Computed values

- ScGaO3 (space group P63/mmc): r²SCAN electrons per atom (filled shells, Sc 3d) 1.1, band centre from the valence band top (filled shells, Sc 3d) -2.48 eV, electrons per atom (filled shells, Ga 4s) 0.5, band centre from the valence band top (filled shells, Ga 4s) -5.89 eV, electrons per atom (filled shells, Ga 4p) 0.7, band centre from the valence band top (filled shells, Ga 4p) -3.74 eV
- Tm2Co2Al (space group Immm): r²SCAN electrons per atom (filled shells, Tm 5d) 2.2, band centre from the Fermi level (filled shells, Tm 5d) -2.22 eV, electrons per atom (filled shells, Co 3d) 7.9, band centre from the Fermi level (filled shells, Co 3d) -1.90 eV, electrons per atom (filled shells, Al 3p) 2.4, band centre from the Fermi level (filled shells, Al 3p) -2.68 eV
- Zr₃Ni₂AuAl₃ (space group #189): r²SCAN electrons per atom (filled shells, Zr 4d) 3.1, band centre from the Fermi level (filled shells, Zr 4d) -2.14 eV, electrons per atom (filled shells, Ni 3d) 8.8, band centre from the Fermi level (filled shells, Ni 3d) -2.19 eV, electrons per atom (filled shells, Au 5d) 9.4, band centre from the Fermi level (filled shells, Au 5d) -6.43 eV
- Ba₂Pd₂Al (space group #166): r2SCAN+rVV10 electrons per atom (filled shells, Ba 5p) 6.0, band centre from the Fermi level (filled shells, Ba 5p) -14.29 eV, electrons per atom (filled shells, Pd 4d) 9.5, band centre from the Fermi level (filled shells, Pd 4d) -3.31 eV, electrons per atom (filled shells, Al 3p) 2.3, band centre from the Fermi level (filled shells, Al 3p) -2.82 eV